Calculated properties

Within rev-vdW-DF2, N<sub>2</sub>O* → NO* + N* on acac-precovered Ru(0001) (2.5 acac/nm²) (1.59 nm² cell, acac: acetylacetonate) (remark: this method missed its lab check on clean surfaces' barriers) is found to have an E<sub>a</sub> from the adsorbed reactant of 0.16 eV, an E<sub>TS</sub> − E(separately adsorbed products) of 2.01 eV and a TS energy vs. gas-phase reactant of -1.20 eV.
the reaction N2H4* → NH2NH* + H* on Rh(111) precovered with 9.9 CO per nm² (1.01 nm² cell) was studied in r2SCAN+rVV10//rev-vdW-DF2 (remark: the same calculation in rev-vdW-DF2 missed its lab check on clean surfaces' barriers; the slab's lower magnetic state isn't used), where its E<sub>a</sub> from the adsorbed reactant equals 1.54 eV, its E<sub>TS</sub> − E(separately adsorbed products) equals 1.24 eV and its coverage-induced shift of the transition-state energy from its clean-surface value, both relative to the gas phase equals 0.02 eV.
Within rev-vdW-DF2, the decomposition of surface-bound MoCl<sub>5</sub> to surface-bound MoCl<sub>4</sub> and Cl on Mo(110) with 5.3 coadsorbed CO per nm² (cell cross-section 1.12 nm^2) (remark: this method missed its lab check on clean surfaces' barriers; an adsorbed state may be short-lived; it may split as it lands) is found to have an E<sub>a</sub> from the adsorbed reactant of 0.16 eV.
the reaction Ir(CH2CHCHCH2)(Cp)* → Ir(CH2CHCHCH2)* + (Cp)* on Ir(211) precovered with 7.7 O per nm² (cell cross-section 1.82 nm^2) was studied in r2SCAN+rVV10//rev-vdW-DF2 (remark: the same calculation in rev-vdW-DF2 missed its lab check on clean surfaces' barriers; the barrier may be too high, as the path starts above the reactants' lowest state; DFT didn't follow the whole path), where its E<sub>a</sub> from the adsorbed reactant equals 1.68 eV and its TS energy vs. gas-phase reactant equals -1.36 eV.